When the point defect $\mathrm{W_{i}}$ in tetragonal MgZnSe$_{2}$ (P$\bar{4}$m2) (alloy with an ordered atomic arrangement) is calculated with r2SCAN+rVV10, the Bader charge of the W atom (defect charge +3) is 1.13 e, the Bader charge of the W atom (defect charge +2) is 0.90 e, the Bader charge of the W atom (defect charge +1) is 0.66 e, the Bader charge of the W atom (defect charge 0) is 0.38 e and the Bader charge of the W atom (defect charge -1) is 0.16 e.